{"formula": "interstitial hydrogen near the interface between amorphous HfO2 and the underlying amorphous SiO2", "case": "amorphous SiO2 layer, 0.5 Å away from interface 2, bonded to 1 oxygen when the charge is +1 and to 1 silicon when it is -1", "xc": "DFT-HSE06", "remark": "one site in one model; a metastable level; the H stays a proton, with its electrons on the stack's own atoms; this method missed its lab check", "(0/-1) charge transition level above the a-HfO2 VBM [eV]": 2.55, "EC − Et (0/-1, a-HfO2) [eV]": 3.01, "(0/-1) charge transition level above the a-SiO2 VBM [eV]": 3.02, "EC − Et (0/-1, a-SiO2) [eV]": 4.45}
{"formula": "interstitial H near the interface of amorphous HfO2 on amorphous Al2O3", "case": "2.3 Å into the amorphous HfO2 from interface 2, bonded to 1 O at charge +1, bonded to 2 Hf at charge -1", "xc": "HISS", "remark": "one site in one model; a metastable level in HSE06; the H stays a proton, with its electrons on the stack's own atoms; its depth differs with its charge; the same calculation in HSE06 missed its lab check", "(0/-1) charge transition level above the a-HfO2 VBM [eV]": 3.07}